compound & space group & theory & area fraction of {0001} facets in the Wulff shape [%] \\
\hline
HfTaGaC & P-3m1 & r2SCAN & 11.3 \\
BaAg5 & P6/mmm & r²SCAN+rVV10 & 7.5 \\